Compound, Case, Method, Remark, "Ga 2p chemical shift in binding energy, referenced to the average of all Ga sites in the defect-free film [eV]"
low-density a-InGaZnO₄ (ρ = 5.53 g/cm³), "Ga atom (neighbours O at 1.82, 1.84 and 1.87 Å; H at 1.62 Å; nearest metal Ga at 3.06 Å; 1.62 Å from the defect) at an O vacancy holding two H (charge +2; as one H on metal and a hydroxyl; the missing O was bonded to 3 In and 1 Ga; nearest metals Ga at 1.9 Å, In at 2.3 Å, In at 2.4 Å, In at 2.6 Å and In at 3.5 Å)", r2SCAN ΔSCF, "not checked against measurements; a learned potential made the glass; includes a lasting rearrangement of the glass; without the cell's charged background, about 0.2 eV higher per unit of positive charge", 0.37
amorphous Ga2O3, "Ga atom (neighbours O at 1.86, 1.92 and 1.94 Å; H at 1.54 Å; nearest metal Ga at 3.16 Å; 1.54 Å from the defect) at an O vacancy holding one H (charge +1; as H on metal; the missing O was bonded to 3 Ga; nearest metals Ga at 1.7 Å, Ga at 2.5 Å, Ga at 2.6 Å, Ga at 3.6 Å and Ga at 3.6 Å)", r2SCAN ΔSCF, "not checked against measurements; a learned potential made the glass; includes a lasting rearrangement of the glass; without the cell's charged background, about 0.2 eV higher per unit of positive charge", 0.13